Crystal  Symmetry  System  Method  Remark  Result
monoclinic HfO2  P21/c  Sr on Hf's site next to a vacancy of O, charge 0, on the O site with 3 Hf at 2.04 to 2.14 Å, atom: Hf with 6 O at 2.02 to 2.15 Å, 2.3 Å from the defect  HSE06 ΔSCF on r2SCAN geometries  such values missed their lab check, which had only other elements; the frozen core may make Hf's shifts 10 to 20% too large  Hf 4f BE shift vs. pristine crystal 0.32 eV
a-HfO$_2$-coated a-SiO$_2$  -  Hf atom (bonded to 6 O at 2.01 to 2.81 Å; 2.0 Å from the defect's centre; 4.8 Å into the amorphous HfO2 from the other interface) at an O vacancy (charge 0; 5.5 Å into the amorphous HfO2 from the interface) in a stack  r2SCAN ΔSCF on HSE06 geometries  atoms' shifts narrowly missed their lab check; one small model of the interface; the frozen core made Hf's shifts 21% too large in test molecules  ΔE$_B$(Hf 4f) relative to the same atom in the defect-free system -0.77 eV